Computed values

compound & symmetry & theory & result \\
\hline
WMoSeS3 & P3m1 & r2SCAN+rVV10 & nearest neighbours (Mo–S) 2.41 Å; nearest neighbours (W–S) 2.41 Å; nearest neighbours (W–Se) 2.51 Å \\
P2H & C2/m & r2SCAN+rVV10 & nearest neighbours (P–H) 1.43 Å; nearest neighbours (P–P) 2.22 Å \\
CsNpF8 & P4/nmm & r2SCAN & nearest neighbours (Np–F) 2.06 Å; nearest neighbours (Cs–F) 3.11 Å \\
monoclinic HfN$_6$Nb$_3$Sc$_2$ & C2/m & r2SCAN & nearest neighbours (Hf–N) 2.19 Å; nearest neighbours (Nb–N) 2.19 Å; nearest neighbours (Sc–N) 2.20 Å \\